[r²SCAN+rVV10] amorphous Al2O3, reaction Al-O + HBr → Al-Br + H-O of one molecule with one Al-O bond, at one 1.79 Å bond picked as typical, with the attacked Al bonded to 4 O, and the leaving O to 3 Al at angles of 125° and 134° to the bond, in the product (remark: a learned potential made the glass; other bonds change too; the molecule falls apart with no barrier): q_Bader(attacked Al) = 2.46 e, Bader charge on the leaving O atom = -1.54 e, partial charge (Bader) on the molecule's Br = -0.79 e, Bader charge q(H) of the transferred atom = 0.65 e